compound & symmetry & case & method & remark & result \\
\hline
W & Im3̄m & freestanding (110) thin film (t = 0.67 nm), number of atomic layers N = 3 & PBEsol on rescaled r²SCAN geometries & this method missed its lab check on elements' work functions & electron work function 4.95 eV \\
Al & Fm-3m & free-standing 1.27 nm diameter [100] nanowire, 32 atoms per repeat & r2SCAN meta-GGA & this method missed its lab check on elements' work functions & electron work function 4.29 eV \\
Pt on Ir(110) in pseudomorphic registry & - & 1 ML thick & r²SCAN+rVV10 & - & E_vac − EF 5.34 eV; minimum interatomic distance between the first monolayer and substrate Ir 2.68 Å; Bader charge q per atom, first atomic layer -0.15 e; magnitude of the topmost atomic layer's Hirshfeld magnetic moment per atom (spin only) 0.02 μB; top-layer εd relative to EF -2.58 eV \\
V on Ni(100) in pseudomorphic registry & - & 3 ML film & r²SCAN+rVV10 & the program warned about an electronic state & E_vac − EF 5.13 eV; minimum interatomic distance between the first monolayer and substrate Ni 2.57 Å; Bader charge q per atom, first atomic layer 0.37 e; magnitude of the topmost atomic layer's Hirshfeld magnetic moment per atom (spin only) 0.18 μB; top-layer εd relative to EF 0.76 eV \\